Calculated properties

crystal  case  method  remark  result
amorphous Ga-Zn oxide (Ga:Zn = 2:1)  O atom (bonded to 2 Ga and 1 Zn at 1.85 to 1.98 Å), defect-free, quenched sample 8  LAK on r2SCAN geometries  such values missed their lab check; a learned potential made the glass  C_Q (e²qQ/h) of ¹⁷O 3.90 MHz
amorphous In-Zn-O with In:Zn = 2:1  O atom (bonded to 3 In and 1 Zn at 2.04 to 2.23 Å), defect-free quenched configuration #7  r2SCAN with semicore states  such values missed their lab check; a learned potential made the glass  C_Q (e²qQ/h) of ¹⁷O 2.28 MHz
amorphous In-Zn-O with In:Zn = 1:5  O atom (bonded to 4 Zn; 2.01 Å from the defect) at interstitial H (charge +1; as a hydroxyl; nearest metals In at 2.5 Å, Zn at 2.5 Å, Zn at 2.6 Å, Zn at 2.8 Å and Zn at 2.8 Å)  HSE06 on r2SCAN geometries  such values missed their lab check; a learned potential made the glass; includes a lasting rearrangement of the glass  C_Q (e²qQ/h) of ¹⁷O -2.28 MHz
amorphous In-Ga-Zn oxide (In:Ga:Zn = 1:4:1)  O atom (bonded to 3 Ga; 3.45 Å from the defect) at interstitial H (charge -1; as H on metal; nearest metals Ga at 1.7 Å, Zn at 1.9 Å, Zn at 2.6 Å, Ga at 3.1 Å and Ga at 3.3 Å)  r2SCAN meta-GGA  such values missed their lab check; a learned potential made the glass; usually not the lowest form at this charge  C_Q (e²qQ/h) of ¹⁷O 5.13 MHz; quadrupolar asymmetry parameter ηQ 0.50
a-In–Ga–Zn–O with cation ratio In:Ga:Zn = 2:1:2  O atom (bonded to 2 Ga and 2 Zn; 2.37 Å from the defect) at interstitial H (charge -1; as H on metal; nearest metals Zn at 1.6 Å, Ga at 1.8 Å, In at 2.8 Å, In at 3.1 Å and In at 3.3 Å)  r2SCAN meta-GGA  such values missed their lab check; a learned potential made the glass; usually not the lowest form at this charge; the sign means little, as η is near 1  C_Q (e²qQ/h) of ¹⁷O -3.24 MHz; quadrupolar asymmetry parameter ηQ 0.95
amorphous Ga-Zn-O with Ga:Zn = 5:1  O atom (bonded to 3 Ga; 3.33 Å from the defect) at interstitial H (charge -1; as a hydroxyl; nearest metals Ga at 2.4 Å, Ga at 2.5 Å, Ga at 2.5 Å, Ga at 2.6 Å and Zn at 2.6 Å)  LAK on r2SCAN geometries  such values missed their lab check; a learned potential made the glass; metals trap two of the electrons; includes a lasting rearrangement of the glass  C_Q (e²qQ/h) of ¹⁷O 4.78 MHz
amorphous In-Ga oxide (In:Ga = 1:1)  O atom (bonded to 1 In and 2 Ga; 2.87 Å from the defect) at an O vacancy (charge +2; the missing O was bonded to 1 In and 2 Ga; nearest metals Ga at 1.7 Å, Ga at 1.8 Å, In at 2.1 Å, Ga at 2.9 Å and Ga at 3.2 Å)  LAK on r2SCAN geometries  such values missed their lab check; a learned potential made the glass; includes a lasting rearrangement of the glass  C_Q (e²qQ/h) of ¹⁷O 3.86 MHz
amorphous In-Ga oxide (In:Ga = 3:1)  O atom (bonded to 3 In; to 4 In without the defect; 3.12 Å from the defect) at an O vacancy with one H 3.2 Å away (charge -1; as H on metal; the missing O was bonded to 4 In; the metals nearest to the vacant site are In at 1.8 Å, In at 1.8 Å, In at 2.4 Å, In at 3.8 Å and In at 3.8 Å)  LAK on r2SCAN geometries  such values missed their lab check; a learned potential made the glass; metals trap two of the electrons, and in HSE06 such forms are almost never as stable as charge +1; the sign means little, as η is near 1  C_Q (e²qQ/h) of ¹⁷O -4.01 MHz
a-In–Ga–Zn–O with cation ratio In:Ga:Zn = 5:1:3  O atom (bonded to 3 In and 1 Zn; 3.86 Å from the defect) at interstitial H (charge +1; as a hydroxyl; nearest metals Zn at 2.4 Å, Zn at 2.5 Å, Zn at 2.5 Å, In at 2.6 Å and In at 2.7 Å)  r2SCAN meta-GGA  such values missed their lab check; a learned potential made the glass; the structure isn't a minimum in HSE06; includes a lasting rearrangement of the glass  C_Q (e²qQ/h) of ¹⁷O -2.76 MHz; quadrupolar asymmetry parameter ηQ 0.72
amorphous In2O3  O atom (bonded to 4 In; 2.61 Å from the defect) at interstitial H (charge +1; as a hydroxyl; nearest metals In at 2.5 Å, In at 2.6 Å, In at 2.7 Å, In at 2.8 Å and In at 3.0 Å)  LAK on r2SCAN geometries  such values missed their lab check; a learned potential made the glass  C_Q (e²qQ/h) of ¹⁷O 2.30 MHz
amorphous In-Zn-O with In:Zn = 1:2  O atom (bonded to 1 In and 2 Zn; to 2 In and 2 Zn without the defect; 3.38 Å from the defect) at interstitial H (charge -1; as a hydroxyl; nearest metals Zn at 2.3 Å, In at 2.4 Å, Zn at 2.5 Å, Zn at 2.6 Å and In at 3.1 Å)  HSE06 on r2SCAN geometries  such values missed their lab check; a learned potential made the glass; it may ionize in a larger cell; metals trap two of the electrons, and in HSE06 such forms are almost never as stable as charge +1; includes a lasting rearrangement of the glass  C_Q (e²qQ/h) of ¹⁷O 5.33 MHz
a-In–Ga–Zn–O with cation ratio In:Ga:Zn = 2:3:1  O atom (neighbours Ga at 1.84 Å (which has 4 O), In at 2.17 Å (5 O), In at 2.45 Å (5 O), In at 2.47 Å (6 O); 2.49 Å from the defect) at an O vacancy holding two H (charge 0; as two H on metals; the missing O was bonded to 1 In and 2 Ga; nearest metals Ga at 1.8 Å, In at 2.2 Å, Ga at 2.4 Å, Ga at 3.4 Å and Ga at 3.8 Å)  r2SCAN meta-GGA  such values missed their lab check; a learned potential made the glass  C_Q (e²qQ/h) of ¹⁷O 2.60 MHz; quadrupolar asymmetry parameter ηQ 0.83
a-In–Ga–Zn–O with cation ratio In:Ga:Zn = 2:1:1  O atom (bonded to 3 In; 2.47 Å from the defect) at an O vacancy holding two H (charge 0; as two H on metals; the missing O was bonded to 1 In, 2 Ga and 1 Zn; nearest metals Ga at 1.7 Å, Zn at 1.8 Å, In at 2.2 Å, Ga at 3.1 Å and In at 3.7 Å)  HSE06 on r2SCAN geometries  such values missed their lab check; a learned potential made the glass  C_Q (e²qQ/h) of ¹⁷O 5.81 MHz
amorphous In-Zn-O with In:Zn = 5:1  O atom (bonded to 4 In; 3.15 Å from the defect) at an O vacancy (charge +2; the missing O was bonded to 3 In; nearest metals In at 2.1 Å, In at 2.1 Å, In at 2.7 Å, Zn at 3.0 Å and In at 3.8 Å)  r2SCAN meta-GGA  such values missed their lab check; a learned potential made the glass  C_Q (e²qQ/h) of ¹⁷O 3.42 MHz; quadrupolar asymmetry parameter ηQ 0.62
amorphous In-Ga-Zn oxide (In:Ga:Zn = 4:1:1)  O atom (bonded to 2 In and 1 Ga at 1.89 to 2.10 Å), defect-free, quenched sample 6  LAK on r2SCAN geometries  such values missed their lab check; a learned potential made the glass  C_Q (e²qQ/h) of ¹⁷O 2.21 MHz
amorphous In-Ga-O with In:Ga = 1:2  O atom (bonded to 3 Ga; 2.79 Å from the defect) at an O vacancy (charge 0; the missing O was bonded to 3 Ga; nearest metals Ga at 1.6 Å, Ga at 1.7 Å, Ga at 2.3 Å, Ga at 2.9 Å and Ga at 3.1 Å)  r2SCAN meta-GGA  such values missed their lab check; a learned potential made the glass  C_Q (e²qQ/h) of ¹⁷O 5.55 MHz; quadrupolar asymmetry parameter ηQ 0.14
amorphous In-Zn-O with In:Zn = 1:3  O atom (bonded to 3 In and 1 Zn at 2.07 to 2.45 Å), defect-free quenched configuration #7  LAK on r2SCAN geometries  such values missed their lab check; a learned potential made the glass  C_Q (e²qQ/h) of ¹⁷O 3.75 MHz
amorphous In-Ga oxide (In:Ga = 1:5)  O atom (bonded to 2 In and 2 Ga at 1.91 to 2.43 Å), defect-free, quenched sample 8  r2SCAN with semicore states  such values missed their lab check; a learned potential made the glass  C_Q (e²qQ/h) of ¹⁷O -3.04 MHz
a-In–Ga–Zn–O with cation ratio In:Ga:Zn = 3:2:1  O atom (bonded to 2 Ga and 1 Zn; 2.74 Å from the defect) at an O vacancy (charge +2; the missing O was bonded to 1 In, 1 Ga and 1 Zn; nearest metals Ga at 2.2 Å, In at 2.5 Å, Zn at 2.6 Å, In at 3.1 Å and Ga at 3.5 Å)  HSE06 on r2SCAN geometries  such values missed their lab check; a learned potential made the glass; the sign means little, as η is near 1  C_Q (e²qQ/h) of ¹⁷O -5.67 MHz
amorphous Ga-Zn-O with Ga:Zn = 1:1  O atom (bonded to 1 Ga and 2 Zn; 3.90 Å from the defect) at interstitial H (charge +1; as a hydroxyl; nearest metals Ga at 2.4 Å, Ga at 2.5 Å, Ga at 2.6 Å, Zn at 2.9 Å and Zn at 3.1 Å)  LAK on r2SCAN geometries  such values missed their lab check; a learned potential made the glass; includes a lasting rearrangement of the glass; the sign means little, as η is near 1  C_Q (e²qQ/h) of ¹⁷O -3.62 MHz
amorphous In-Ga-Zn oxide (In:Ga:Zn = 3:1:1)  O atom (bonded to 4 In; 2.95 Å from the defect) at an O vacancy with one H 3.4 Å away (charge -1; as H on metal; the missing O was bonded to 2 In, 1 Ga and 1 Zn; the metals nearest to the vacant site are In at 1.9 Å, In at 1.9 Å, In at 2.5 Å, Zn at 2.5 Å and Ga at 3.3 Å)  LAK on r2SCAN geometries  such values missed their lab check; a learned potential made the glass; metals trap two of the electrons, and in HSE06 such forms are almost never as stable as charge +1  C_Q (e²qQ/h) of ¹⁷O 1.52 MHz
amorphous In-Ga-O with In:Ga = 2:1  O atom (bonded to 2 In and 1 Ga; to 3 In and 1 Ga without the defect; 3.81 Å from the defect) at interstitial H (charge +1; as a hydroxyl; nearest metals Ga at 2.3 Å, In at 2.4 Å, Ga at 2.6 Å, In at 3.0 Å and In at 3.4 Å)  LAK on r2SCAN geometries  such values missed their lab check; a learned potential made the glass  C_Q (e²qQ/h) of ¹⁷O 3.40 MHz
amorphous Ga-Zn-O with Ga:Zn = 1:2  O atom (bonded to 1 Ga and 3 Zn; 2.91 Å from the defect) at an O vacancy holding one H (charge +1; as H on metal; the missing O was bonded to 1 Ga and 3 Zn; nearest metals Zn at 1.8 Å, Zn at 1.9 Å, Zn at 2.8 Å, Ga at 3.0 Å and Zn at 3.2 Å)  HSE06 on r2SCAN geometries  such values missed their lab check; a learned potential made the glass; includes a lasting rearrangement of the glass; the sign means little, as η is near 1  C_Q (e²qQ/h) of ¹⁷O -3.59 MHz
a-In–Ga–Zn–O with cation ratio In:Ga:Zn = 2:1:3  O atom (bonded to 2 In and 1 Zn at 1.97 to 2.18 Å), defect-free quenched configuration #5  LAK on r2SCAN geometries  such values missed their lab check; a learned potential made the glass  C_Q (e²qQ/h) of ¹⁷O 3.17 MHz